First-principles data

DD-RSH-CAM gives P in an interstitial position in ordered Sc$_{0.125}$Al$_{0.875}$N in Cm (an ordered alloy) (remark: a lower state may be missing; the guest may have taken a host atom's site; a charge may not be stable; this method missed its lab check) a minimum stable charge state of -3 e.
DD-RSH-CAM gives As on the O site in rhombohedral yttrium oxide fluoride in R$\bar{3}$m (remark: this method missed its lab check) a minimum stable charge state of -1 e.
r2SCAN with HSE06 band edges gives Pt on the Ge site in rutile germanium oxide in P4$_{2}$/mnm (remark: a further charge may be stable) a minimum stable charge state of 0.00 e.